Simulation summary

Calculations on BaAgP (#194) with the RPA on formation and cohesion (on r2SCAN's orbitals) yield a RPA energy of formation ΔE$_{f}$ of -0.85 eV per atom and a RPA cohesive energy of 3.48 eV per atom.
With the RPA on formation and cohesion (on r2SCAN's orbitals), we obtain for ZnIn$_{2}$Se$_{4}$ (zinc indium selenide) (#82) a RPA energy of formation ΔE$_{f}$ of -0.75 eV per atom and a RPA cohesive energy of 2.97 eV per atom.
With the RPA on formation and cohesion (on r2SCAN's orbitals), we obtain for RbBSe3 (P21/c) a RPA energy of formation ΔE$_{f}$ of -0.70 eV per atom.
With the RPA on formation and cohesion (on r2SCAN's orbitals), we obtain for BaMg$_{2}$Sb$_{2}$ (#164) a RPA energy of formation ΔE$_{f}$ of -0.97 eV per atom and a RPA cohesive energy of 2.97 eV per atom.